First-principles data

Formula  System  Theory  Result
ZrSnS4  sheet  WC  computed band gap 0.24 eV
C15 W2Zr  ε_biax = -3.6% in the (001) plane  DFT (r2SCAN)  density of states within about 0.2 eV of the Fermi level 0.425 states/eV per atom; energy relative to the unstrained cell 52.87 meV/atom; mean in-plane stress, positive in tension -13.12 GPa